Simulation summary

BaPd3Sn2 (space group P6mm) by r²SCAN, intrinsic part, bands filled at 300 K → spin Hall conductivity σSH from the r2SCAN meta-GGA 150 ħ/e S/cm, r²SCAN intrinsic SHC for a spin current polarized along its flow direction 95 ħ/e S/cm
HfGe (space group Pnma) by r²SCAN, intrinsic part, bands filled at 300 K → spin Hall conductivity σSH from the r2SCAN meta-GGA -1236 ħ/e S/cm, r²SCAN intrinsic SHC for a spin current polarized along its flow direction 179 ħ/e S/cm
ScHfSb (space group I4/mmm) by r²SCAN, intrinsic part, bands filled at 300 K → spin Hall conductivity σSH from the r2SCAN meta-GGA 100 ħ/e S/cm, r²SCAN intrinsic SHC for a spin current polarized along its flow direction 137 ħ/e S/cm
CaIr2GaSi (space group I4mm) by r²SCAN, intrinsic part, bands filled at 300 K → spin Hall conductivity σSH from the r2SCAN meta-GGA 115 ħ/e S/cm, r²SCAN intrinsic SHC for a spin current polarized along its flow direction 209 ħ/e S/cm
ZrTi2N4 (space group Cmcm) by r²SCAN, intrinsic part, bands filled at 300 K → spin Hall conductivity σSH from the r2SCAN meta-GGA 1 ħ/e S/cm, r²SCAN intrinsic SHC for a spin current polarized along its flow direction 1 ħ/e S/cm
Hf3ZrO (space group C2/m) by r²SCAN, intrinsic part, bands filled at 300 K → spin Hall conductivity σSH from the r2SCAN meta-GGA -116 ħ/e S/cm, r²SCAN intrinsic SHC for a spin current polarized along its flow direction 142 ħ/e S/cm
Ge2Te (space group Cmcm) by r²SCAN, intrinsic part, bands filled at 300 K → spin Hall conductivity σSH from the r2SCAN meta-GGA 65 ħ/e S/cm, r²SCAN intrinsic SHC for a spin current polarized along its flow direction 58 ħ/e S/cm
Hf5Sb3N (space group P63/mcm) by r²SCAN, intrinsic part, bands filled at 300 K → spin Hall conductivity σSH from the r2SCAN meta-GGA -764 ħ/e S/cm